Relaxed structures from a DFT study of Sn on Si's site at the C core of the 90° Shockley partial in SiC (F-43m)

They can include metastable forms and reference structures, such as a clean host or a free molecule. Learned potentials proposed many of the starting structures, and made any amorphous part.

The defect in the dipole's cell (C288Si287Sn, charge -2), relaxed in r2SCAN:
576
Lattice="15.0888 -15.1411 0.0158 16.9147 15.1411 -0.0209 0 0 12.3218" pbc="T T T"
C 12.057 -10.416 0.01
Si 13.836 -9.775 0.009
C 8.44 -7.88 0.015
Si 15.605 -7.251 0.005
C 15.641 -5.366 0.004
C 20.924 -5.381 0.005
Si 22.695 -4.787 0.021
Si 6.6 -4.689 0.012
Si 17.426 -4.731 0.002
C 22.751 -2.902 0.023
C 27.85 -2.926 0.01
C 6.524 -2.798 0.007
Si 2.874 -2.193 0.011
Si 14.03 -2.201 0.001
C 2.615 -0.306 0.032
C 14.29 -0.318 0.003
Si 0.812 0.323 0.004
Si 6.051 0.363 0.015
C 16.265 2.211 0.003
C 27.305 2.152 0.026
Si 18.058 2.842 0.003
Si 29.062 2.83 0.003
Si 12.824 2.891 -0.001
C 18.151 4.737 0.001
C 23.549 4.683 0.024
C 12.867 4.759 0.004
Si 25.35 5.333 0.004
Si 14.631 5.371 0.002
Si 19.947 5.357 0.004
C 9.339 7.239 -0.004
C 14.637 7.252 0.005
C 19.965 7.26 0.003
Si 11.105 7.845 0.018
Si 16.401 7.885 -0.001
Si 21.75 7.907 0.014
C 11.082 9.708 0.047
C 16.364 9.774 -0.004
C 21.727 9.805 0.001
Si 12.829 10.347 0.006
Si 18.128 10.409 -0.007
C 18.031 12.3 -0.015
Si 14.474 12.902 -0.016
Si 10.914 0.491 0.138
Si 23.551 2.749 0.113
Si 24.522 -2.338 0.18
C 25.064 -0.522 0.626
Si 8.817 0.501 1.164
C 26.599 -0.506 1.324
C 9.407 -2.735 1.449
C 14.739 -10.406 1.548
C 20.029 -10.366 1.529
Si 16.505 -9.767 1.547
C 11.127 -7.889 1.546
C 16.488 -7.884 1.544
C 21.773 -7.883 1.536
Si 12.926 -7.252 1.548
Si 23.544 -7.297 1.549
Si 18.257 -7.246 1.542
C 12.963 -5.355 1.546
C 18.288 -5.368 1.542
C 7.547 -5.296 1.547
Si 9.367 -4.662 1.509
Si 14.768 -4.728 1.544
Si 20.06 -4.75 1.544
C 20.145 -2.868 1.537
C 14.876 -2.84 1.546
Si 11.338 -2.154 1.524
Si 16.69 -2.204 1.539
C 22.17 -0.382 1.487
C 16.934 -0.319 1.525
Si 18.754 0.312 1.496
Si 30.18 0.31 1.514
C 3.261 2.231 1.532
C 13.643 2.217 1.542
C 18.956 2.202 1.527
C 8.447 2.316 1.464
Si 15.42 2.846 1.542
Si 20.787 2.806 1.532
Si 4.983 2.906 1.515
Si 10.2 2.941 1.524
C 15.495 4.736 1.542
C 20.845 4.713 1.541
C 26.244 4.663 1.538
C 10.219 4.791 1.537
Si 6.696 5.402 1.506
Si 11.991 5.374 1.543
Si 17.274 5.367 1.541
C 17.29 7.261 1.541
C 22.664 7.257 1.548
Si 13.749 7.866 1.547
Si 19.07 7.892 1.541
C 13.716 9.744 1.549
C 19.04 9.791 1.536
Si 15.464 10.391 1.537
Si 20.819 10.438 1.537
C 15.373 12.277 1.525
Si 17.111 12.929 1.524
C 16.891 14.821 1.52
C 13.066 -12.937 1.553
Si 14.821 -12.293 1.553
Si 11.13 -9.804 1.55
Si 7.542 -7.23 1.557
C 23.54 -5.449 1.558
Si 25.292 -4.849 1.626
C 3.823 -2.806 1.557
Si 21.917 -2.271 1.552
Si 26.968 -2.341 1.559
Si 5.611 -2.142 1.569
C 5.336 -0.254 1.612
C 11.757 -0.301 1.59
Si 3.482 0.346 1.563
Si 13.502 0.324 1.56
Si 26.274 2.725 1.558
Si 22.65 5.332 1.567
C 11.989 7.237 1.555
C 25.267 -3.009 1.72
C 24.384 2.099 1.686
Si 23.917 0.224 1.875
C 9.092 -0.279 2.892
Si 8.601 -2.107 3.021
C 29.283 -0.34 3.012
Si 21.333 0.27 3.017
Si 27.406 0.259 2.964
Si 7.578 2.946 3.013
C 7.579 4.8 3.041
C 15.72 -12.926 3.09
Si 17.467 -12.283 3.093
C 12.05 -10.424 3.088
C 17.395 -10.401 3.086
Si 13.833 -9.78 3.087
Si 19.148 -9.757 3.08
C 8.44 -7.884 3.095
C 13.82 -7.889 3.085
C 19.128 -7.887 3.081
Si 15.603 -7.253 3.084
Si 20.891 -7.272 3.079
Si 10.235 -7.23 3.083
C 15.641 -5.368 3.083
C 20.899 -5.416 3.083
C 10.255 -5.306 3.07
Si 22.664 -4.848 3.09
Si 12.079 -4.706 3.085
Si 17.425 -4.731 3.081
Si 6.652 -4.636 3.093
C 22.673 -3.022 3.087
C 27.852 -2.912 3.104
C 12.162 -2.809 3.095
C 17.531 -2.849 3.078
C 6.643 -2.668 3.091
Si 2.867 -2.194 3.089
Si 14.024 -2.193 3.089
Si 19.317 -2.221 3.075
C 2.624 -0.304 3.087
C 14.298 -0.314 3.11
C 19.543 -0.334 3.054
Si 0.825 0.324 3.071
Si 10.869 0.345 3.09
Si 16.102 0.319 3.084
C 11.012 2.236 3.059
C 16.282 2.21 3.077
C 21.654 2.159 3.095
C 27.249 2.158 3.067
C 5.821 2.353 3.067
Si 12.788 2.849 3.075
Si 18.082 2.84 3.072
Si 29.036 2.819 3.061
C 12.847 4.732 3.083
C 18.159 4.737 3.077
C 23.544 4.683 3.127
Si 25.348 5.328 3.085
Si 9.343 5.395 3.072
Si 14.62 5.359 3.081
Si 19.954 5.359 3.081
C 9.338 7.248 3.081
C 14.629 7.242 3.085
C 19.975 7.268 3.079
Si 11.109 7.838 3.101
Si 16.396 7.88 3.08
Si 21.769 7.907 3.084
C 11.093 9.689 3.129
C 16.36 9.77 3.077
C 21.76 9.833 3.075
Si 12.828 10.349 3.095
Si 18.124 10.407 3.074
C 18.026 12.297 3.065
Si 14.467 12.912 3.057
Si 6.015 0.502 3.215
Si 23.527 2.757 3.193
Si 24.354 -2.357 3.267
C 23.845 -0.525 3.729
Si 8.108 0.508 4.248
C 22.302 -0.505 4.402
C 26.738 -0.388 4.545
C 8.436 2.32 4.548
C 13.045 -12.941 4.621
Si 14.811 -12.299 4.627
C 14.734 -10.41 4.628
C 20.028 -10.362 4.629
Si 11.147 -9.78 4.629
Si 16.502 -9.771 4.626
C 11.136 -7.876 4.623
C 16.485 -7.888 4.625
C 21.775 -7.881 4.619
Si 18.254 -7.251 4.622
Si 23.545 -7.287 4.636
Si 7.542 -7.23 4.636
Si 12.931 -7.248 4.623
C 12.967 -5.355 4.621
C 18.282 -5.375 4.622
C 23.542 -5.433 4.643
C 7.547 -5.299 4.632
Si 20.054 -4.763 4.621
Si 9.364 -4.665 4.621
Si 14.771 -4.729 4.624
C 20.131 -2.892 4.619
C 3.805 -2.825 4.622
C 14.882 -2.845 4.623
C 9.4 -2.737 4.618
Si 21.9 -2.33 4.609
Si 26.959 -2.28 4.632
Si 16.692 -2.204 4.618
Si 5.576 -2.143 4.627
C 16.937 -0.32 4.62
Si 3.419 0.338 4.646
Si 13.437 0.335 4.643
Si 18.735 0.316 4.601
Si 30.156 0.308 4.571
C 3.254 2.231 4.622
C 13.632 2.219 4.617
C 18.943 2.207 4.615
Si 15.417 2.843 4.613
Si 20.767 2.821 4.619
Si 26.339 2.805 4.633
Si 4.979 2.912 4.619
Si 10.195 2.897 4.597
C 15.493 4.734 4.619
C 20.838 4.724 4.625
C 26.278 4.709 4.621
C 10.215 4.764 4.608
Si 22.643 5.344 4.646
Si 6.698 5.4 4.592
Si 11.986 5.363 4.625
Si 17.274 5.364 4.617
C 11.988 7.23 4.638
C 17.289 7.258 4.619
C 22.661 7.264 4.628
Si 13.749 7.86 4.627
Si 19.068 7.888 4.618
C 13.717 9.736 4.628
C 19.036 9.784 4.612
Si 15.463 10.393 4.616
Si 20.814 10.428 4.611
C 15.371 12.284 4.603
Si 17.11 12.931 4.602
C 16.891 14.824 4.584
Si 25.3 -4.838 4.681
C 25.281 -2.989 4.735
Si 11.296 -2.156 4.651
C 5.162 -0.28 4.681
C 11.574 -0.271 4.692
C 24.557 2.138 4.723
Si 24.988 0.251 4.946
C 7.824 -0.282 5.959
Si 21.503 0.259 6.047
Si 8.324 -2.136 6.093
C 19.629 -0.338 6.101
C 29.363 -0.343 6.126
Si 16.086 0.321 6.148
Si 27.569 0.26 6.079
C 21.682 2.158 6.138
C 5.873 2.258 6.144
Si 18.058 2.842 6.145
Si 29.05 2.83 6.15
Si 7.588 2.933 6.101
C 7.578 4.789 6.127
Si 9.345 5.383 6.147
C 18.03 12.3 6.146
Si 14.47 12.904 6.143
C 15.709 -12.927 6.171
Si 17.458 -12.282 6.172
C 12.054 -10.416 6.17
C 17.393 -10.397 6.167
Si 13.835 -9.776 6.169
Si 19.145 -9.74 6.161
C 8.44 -7.879 6.177
C 13.82 -7.884 6.166
C 19.133 -7.869 6.162
Si 15.604 -7.251 6.165
Si 20.902 -7.253 6.16
Si 10.238 -7.24 6.163
C 15.641 -5.366 6.165
C 20.923 -5.382 6.165
C 10.269 -5.329 6.15
Si 22.695 -4.79 6.181
Si 6.6 -4.689 6.169
Si 12.09 -4.715 6.161
Si 17.425 -4.731 6.163
C 22.752 -2.906 6.182
C 27.846 -2.923 6.168
C 6.525 -2.798 6.166
C 12.193 -2.827 6.16
C 17.533 -2.846 6.16
Si 2.874 -2.193 6.171
Si 14.03 -2.201 6.161
Si 19.328 -2.219 6.151
C 2.615 -0.306 6.193
C 14.289 -0.318 6.161
Si 0.811 0.323 6.165
Si 6.052 0.363 6.176
C 16.265 2.211 6.152
C 27.284 2.155 6.156
C 11.069 2.34 6.152
Si 23.545 2.75 6.198
Si 12.824 2.891 6.159
C 18.151 4.737 6.158
C 23.547 4.686 6.188
C 12.867 4.759 6.165
Si 25.349 5.334 6.165
Si 14.631 5.371 6.162
Si 19.946 5.358 6.162
C 9.339 7.238 6.157
C 14.637 7.252 6.166
C 19.965 7.26 6.16
Si 11.104 7.845 6.18
Si 16.401 7.885 6.16
Si 21.751 7.906 6.159
C 11.082 9.707 6.208
C 16.364 9.774 6.157
C 21.727 9.805 6.151
Si 12.827 10.348 6.166
Si 18.128 10.409 6.153
Si 24.526 -2.346 6.325
Si 10.914 0.491 6.298
C 25.064 -0.538 6.744
Si 8.817 0.501 7.325
C 26.593 -0.505 7.473
C 9.408 -2.732 7.609
C 22.17 -0.384 7.649
C 8.447 2.316 7.625
C 13.053 -12.938 7.708
Si 14.814 -12.294 7.711
C 14.736 -10.407 7.709
C 20.029 -10.366 7.69
Si 11.129 -9.802 7.711
Si 16.503 -9.768 7.708
C 11.129 -7.886 7.707
C 16.488 -7.885 7.705
C 21.773 -7.882 7.697
Si 12.927 -7.251 7.708
Si 23.544 -7.296 7.71
Si 7.544 -7.216 7.715
Si 18.257 -7.247 7.703
C 12.963 -5.355 7.707
C 18.287 -5.369 7.703
C 23.54 -5.449 7.719
C 7.549 -5.287 7.706
Si 20.06 -4.752 7.705
Si 9.369 -4.656 7.669
Si 14.767 -4.729 7.704
C 20.145 -2.871 7.698
C 3.823 -2.807 7.715
C 14.874 -2.841 7.707
Si 21.919 -2.275 7.711
Si 26.965 -2.338 7.715
Si 11.339 -2.152 7.684
Si 16.687 -2.205 7.699
Si 5.611 -2.141 7.728
C 11.757 -0.3 7.75
C 16.925 -0.321 7.683
Si 3.481 0.346 7.724
Si 13.502 0.324 7.719
Si 18.741 0.309 7.652
Si 30.173 0.31 7.673
C 24.462 2.035 7.684
C 3.26 2.23 7.694
C 13.644 2.217 7.7
C 18.921 2.201 7.674
Si 26.283 2.717 7.694
Si 15.421 2.845 7.698
Si 20.736 2.803 7.672
Si 4.982 2.906 7.676
Si 10.202 2.941 7.684
C 15.496 4.735 7.702
C 20.845 4.715 7.701
C 26.242 4.666 7.7
C 10.22 4.792 7.698
Si 6.696 5.402 7.667
Si 11.991 5.374 7.704
Si 17.275 5.366 7.7
Si 22.643 5.378 7.71
C 11.989 7.238 7.717
C 17.291 7.26 7.701
C 22.658 7.288 7.695
Si 13.75 7.866 7.708
Si 19.071 7.893 7.7
C 13.715 9.745 7.709
C 19.041 9.791 7.696
Si 15.463 10.391 7.697
Si 20.82 10.437 7.694
C 15.371 12.278 7.685
Si 17.109 12.93 7.684
C 16.887 14.821 7.68
Si 25.29 -4.846 7.787
C 5.336 -0.254 7.773
C 25.265 -3.005 7.878
Si 23.933 0.204 7.995
C 9.093 -0.277 9.053
Si 27.399 0.258 9.129
C 15.716 -12.926 9.249
C 12.049 -10.425 9.249
C 17.394 -10.401 9.247
Si 13.832 -9.781 9.248
Si 19.148 -9.757 9.241
C 13.82 -7.89 9.246
C 19.129 -7.886 9.242
Si 15.603 -7.255 9.245
Si 20.892 -7.271 9.24
Si 10.244 -7.214 9.244
C 15.639 -5.369 9.244
C 20.901 -5.415 9.245
C 10.261 -5.294 9.231
Si 12.082 -4.701 9.246
Si 17.423 -4.734 9.242
C 22.676 -3.018 9.249
C 17.525 -2.854 9.239
Si 2.867 -2.195 9.249
Si 19.308 -2.232 9.235
Si 8.603 -2.105 9.182
C 19.517 -0.354 9.213
C 2.623 -0.304 9.248
C 29.279 -0.34 9.173
Si 21.293 0.239 9.171
Si 0.823 0.324 9.231
Si 16.097 0.318 9.245
C 21.452 2.103 9.247
C 11.014 2.237 9.22
C 16.274 2.209 9.238
C 27.242 2.156 9.229
C 5.821 2.353 9.228
Si 12.791 2.848 9.236
Si 18.068 2.839 9.232
Si 29.032 2.817 9.222
Si 7.579 2.946 9.174
C 12.848 4.732 9.244
C 18.157 4.736 9.238
C 7.579 4.801 9.202
Si 9.343 5.395 9.233
Si 14.621 5.358 9.242
Si 19.954 5.361 9.241
Si 25.365 5.375 9.243
C 9.338 7.249 9.242
C 14.631 7.242 9.245
C 19.976 7.27 9.24
Si 16.398 7.879 9.241
Si 21.767 7.92 9.244
C 16.361 9.77 9.237
C 21.76 9.841 9.236
Si 18.125 10.406 9.234
C 18.026 12.297 9.225
Si 14.465 12.913 9.217
Si 17.464 -12.284 9.253
C 8.455 -7.851 9.256
Si 22.666 -4.845 9.252
Si 6.653 -4.63 9.254
C 27.85 -2.91 9.264
C 12.163 -2.806 9.256
C 6.644 -2.665 9.252
Si 14.023 -2.193 9.25
C 14.295 -0.314 9.271
Si 10.87 0.346 9.251
C 23.548 4.884 9.279
Si 11.108 7.841 9.263
C 11.091 9.693 9.291
Si 12.827 10.351 9.255
Si 24.357 -2.349 9.429
Si 6.016 0.502 9.375
Sn 23.499 2.756 9.402
C 23.853 -0.504 9.894
Si 8.108 0.509 10.409
C 22.302 -0.496 10.557
C 26.747 -0.395 10.72
Si 30.155 0.307 10.732
C 8.436 2.32 10.709
C 16.89 14.824 10.745
C 13.042 -12.941 10.784
Si 14.81 -12.299 10.788
C 14.734 -10.41 10.789
C 20.028 -10.362 10.79
Si 11.149 -9.779 10.791
Si 16.502 -9.771 10.787
C 11.138 -7.873 10.783
C 16.485 -7.888 10.786
C 21.776 -7.88 10.781
Si 18.254 -7.251 10.783
Si 23.545 -7.285 10.797
Si 7.544 -7.217 10.8
Si 12.933 -7.247 10.785
C 12.968 -5.354 10.782
C 18.283 -5.375 10.783
C 23.543 -5.43 10.805
C 7.549 -5.291 10.794
Si 20.055 -4.763 10.783
Si 25.299 -4.832 10.845
Si 9.366 -4.659 10.782
Si 14.771 -4.729 10.785
C 20.132 -2.891 10.78
C 3.806 -2.825 10.784
C 14.881 -2.846 10.784
C 9.402 -2.733 10.78
Si 21.902 -2.325 10.771
Si 26.964 -2.283 10.797
Si 11.297 -2.154 10.813
Si 16.689 -2.206 10.78
Si 5.576 -2.142 10.789
C 5.162 -0.279 10.842
C 16.93 -0.322 10.782
Si 3.419 0.337 10.807
Si 13.438 0.335 10.806
Si 18.724 0.311 10.765
C 3.253 2.231 10.782
C 13.633 2.219 10.781
C 18.908 2.205 10.791
Si 15.419 2.842 10.779
Si 20.714 2.816 10.796
Si 26.376 2.8 10.83
Si 4.978 2.912 10.78
Si 10.196 2.897 10.758
C 15.494 4.733 10.782
C 20.838 4.724 10.785
C 26.276 4.709 10.781
C 10.215 4.764 10.769
Si 6.698 5.401 10.753
Si 11.986 5.363 10.786
Si 17.275 5.363 10.779
Si 22.636 5.392 10.819
C 11.988 7.23 10.798
C 17.29 7.257 10.78
C 22.654 7.297 10.804
Si 13.749 7.86 10.787
Si 19.07 7.888 10.78
C 13.718 9.736 10.788
C 19.037 9.784 10.774
Si 15.463 10.392 10.776
Si 20.814 10.428 10.776
C 15.371 12.283 10.763
Si 17.111 12.931 10.763
C 25.279 -2.979 10.903
C 11.575 -0.27 10.854
C 24.663 2.082 11.075
Si 25.009 0.222 11.151
C 7.823 -0.282 12.12
Si 21.504 0.261 12.207
C 15.71 -12.926 12.331
Si 17.459 -12.282 12.332
C 17.393 -10.396 12.328
Si 19.146 -9.739 12.322
C 13.821 -7.884 12.328
C 19.134 -7.869 12.323
Si 20.902 -7.252 12.322
Si 10.238 -7.24 12.324
C 10.269 -5.329 12.311
Si 12.09 -4.715 12.323
C 12.193 -2.827 12.321
C 17.533 -2.845 12.321
Si 19.328 -2.218 12.311
Si 8.324 -2.136 12.255
C 19.63 -0.337 12.261
C 29.37 -0.345 12.291
Si 16.087 0.321 12.314
Si 27.58 0.257 12.252
C 21.687 2.16 12.293
C 5.872 2.258 12.304
C 11.069 2.34 12.314
Si 7.588 2.933 12.262
C 7.578 4.789 12.287
Si 9.345 5.383 12.307
